{"compound": "SmMnO3", "space_group": "Pnma", "method": "r2SCAN+U", "mean combined spin moment of each Mn atom and the polarization it induces [μB]": 4}
{"compound": "Sc3NiAl2", "space_group": "P4/mmm", "method": "r2SCAN", "reflectance at 450 nm [%]": 47, "reflectance at 550 nm [%]": 52, "reflectance at 633 nm [%]": 53, "reflectance at 650 nm [%]": 53}
{"compound": "Gd2Fe2I", "space_group": "P6_3/mmc, No. 194", "method": "r2SCAN", "calculated band-gap energy (incl. SOC) [eV]": 0.00}
{"compound": "IrAgB", "space_group": "Fdd2, No. 43", "method": "r2SCAN", "EFG Vzz (Ag) [×10²¹ V/m²]": 10.7, "asymmetry parameter of the electric field gradient at Ag": 0.47, "EFG Vzz (B) [×10²¹ V/m²]": 1.12, "asymmetry parameter of the electric field gradient at B": 0.89, "B NQCC (absolute value) [MHz]": 1.10, "highest NQR transition frequency for B [MHz]": 0.620}
{"compound": "RhTe6I3", "space_group": "R-3c, No. 167", "method": "r2SCAN+rVV10", "EFG Vzz (Rh) [×10²¹ V/m²]": -0.12, "asymmetry parameter of the electric field gradient at Rh": 0.00, "EFG Vzz (Te) [×10²¹ V/m²]": 50.3, "asymmetry parameter of the electric field gradient at Te": 0.61, "EFG Vzz (I) [×10²¹ V/m²]": -36.7, "asymmetry parameter of the electric field gradient at I": 0.23}
{"compound": "C18H26MgN8O10S2", "space_group": "P-1", "method": "r2SCAN+rVV10", "average Bader charge of Mg [e]": 1.78, "average Bader charge of C [e]": 0.30, "average Bader charge of O [e]": -1.30, "average Bader charge of N [e]": -0.45, "average Bader charge of H [e]": 0.34, "average Bader charge of S [e]": 0.32}
{"compound": "Ba2Ni3F10", "space_group": "C2/m", "method": "r2SCAN+U", "DOS effective mass md* of the conduction band [m0]": 9.5, "NC (300 K) [cm⁻³]": 7.4e+20, "energy offset of the next same-spin conduction band [eV]": 0.00, "hole eff. mass [m0]": 7.1, "hole density-of-states effective mass [m0]": 7.3, "effective density of states in the valence band at 300 K [cm⁻³]": 4.9e+20}
{"compound": "VRhAs", "space_group": "Pnma, No. 62", "method": "r2SCAN", "EFG Vzz (As) [×10²¹ V/m²]": 3.19, "asymmetry parameter of the electric field gradient at As": 0.64, "As NQCC (absolute value) [MHz]": 24.0, "highest NQR transition frequency for As [MHz]": 12.8}
{"compound": "Ta4Ru5Sn", "space_group": "P4/mmm, No. 123", "method": "r2SCAN", "ε2^inter(0.5 eV)": 65, "ε2^inter(0.75 eV)": 43, "ε2^inter(1 eV)": 30, "ε2^inter(1.25 eV)": 20, "ε2^inter(1.5 eV)": 14, "ε2^inter(2 eV)": 20}
{"compound": "MgSO3", "space_group": "R-3", "method": "r2SCAN", "energy above the convex hull [meV atom⁻¹]": 76, "cohesive energy per atom [eV/atom]": 4.66, "density [g/cc]": 2.94}
{"compound": "MoCr5Rh6", "space_group": "P2/m, No. 10", "method": "r2SCAN", "electronic DOS at the Fermi energy [per eV per atom]": 0.84}
{"compound": "La6Ru2PdBr3", "space_group": "C2/m, No. 12", "method": "r2SCAN+rVV10", "electron occupation of the 4d subshell per palladium atom": 9.2, "Pd 4d-band center vs. EF (occupied states) [eV]": -3.77, "electron occupation of the 4p subshell per bromine atom": 5.3, "Br 4p-band center vs. EF (occupied states) [eV]": -5.57}
{"compound": "SeBrCl3", "space_group": "Cc", "method": "r2SCAN+rVV10", "E_form [eV/atom]": -0.41}
{"compound": "Ba2YTi3O8", "space_group": "P4/mmm, No. 123", "method": "r2SCAN+U", "EFG Vzz (Ba) [×10²¹ V/m²]": 4.96, "asymmetry parameter of the electric field gradient at Ba": 0.00, "Ba NQCC (absolute value) [MHz]": 28.3, "highest NQR transition frequency for Ba [MHz]": 14.2, "EFG Vzz (Y) [×10²¹ V/m²]": 3.10, "asymmetry parameter of the electric field gradient at Y": 0.00}
{"compound": "V4C3", "space_group": "Cmmm, No. 65", "method": "r2SCAN", "unscreened Drude plasma frequency ħω_p [eV]": 3.88, "smallest eigenvalue of the unscreened plasma frequency tensor [eV]": 3.07, "lowest plasmon frequency [eV]": 13.00, "absorptance averaged over the solar spectrum in the opaque limit [%]": 42, "luminous transmittance T_lum for a 10 nm thin film [%]": 20, "width of the hyperbolic region [eV]": 0.00}
{"compound": "AcCrO3", "space_group": "Pm-3m, No. 221", "method": "HSE06", "calculated band gap [eV]": 4.36}